With r2SCAN, we obtain for RuAl2 [No. 70] (ε = +3.6% along [010], all other strain components zero) an E(ε) − E(0) of 17.31 meV atom⁻¹ and a uniaxial normal stress (compression negative) of 10.61 GPa.